First-principles data

Ca<sub>8</sub>Mg<sub>2</sub>NiPt (P422) by r2SCAN meta-GGA -> magnetization M 0.00 Bohr magnetons per atom
RbNaMgBr<sub>2</sub>Cl<sub>2</sub> (P2<sub>1</sub>/c) by r2SCAN meta-GGA -> magnetization M 0.00 Bohr magnetons per atom
NiTi(BO<sub>3</sub>)<sub>2</sub> (R-3) by r²SCAN+U -> magnetization M 0.00 Bohr magnetons per atom
Sc3ON (Fddd) by r2SCAN meta-GGA -> magnetization M 0.00 Bohr magnetons per atom
HfTiCrC<sub>3</sub> (P-6m2) by r2SCAN meta-GGA -> magnetization M 0.00 Bohr magnetons per atom
ZnIn<sub>2</sub>SiAs<sub>4</sub> (I-4) by HSE06 hybrid DFT -> magnetization M 0.00 Bohr magnetons per atom
PtWO4 (P-1) by r²SCAN+U -> magnetization M 0.00 Bohr magnetons per atom
InC<sub>3</sub>Te (R-3m) by rev-vdW-DF2 -> magnetization M 0.00 Bohr magnetons per atom